Computed values

Zn3Te2O (Cmc21) by r2SCAN+rVV10 => harmonic average of the effective mass of holes over crystal directions 0.542 m_e, enthalpy of mixing ΔH_mix from the P63mc end members ZnO and ZnTe 112.8 meV atom⁻¹
TeAsF (P3m1) by PET-MAD-S 1.6+D3(BJ) (machine-learned potential) (remark: doubtful: it relaxed to a cell whose proportions differ from the given one's by over 8%) => B0 46 GPa
YNbO4 (P2/c), at 2.5 GPa by r2SCAN meta-GGA => cell parameter a 5.087 Å, b-axis lattice constant 5.390 Å, cell length c 5.291 Å, mass density 5.654 g cm⁻³, average distance from each atom to its closest neighbor 1.963 Å, shortest bond length from O to its first coordination sphere 1.855 Å [observed: YNbO4 (β-fergusonite, C2/c) at ambient pressure: density = 5.57 g/cm³ (calculated from cell)]
barium iridium nickel oxide (Ba2IrNiO6) (Fm-3m) by DFT (PBEsol) (remark: without LO-TO splitting) => highest phonon wavenumber at q = 0 (without LO–TO splitting) 679 1/cm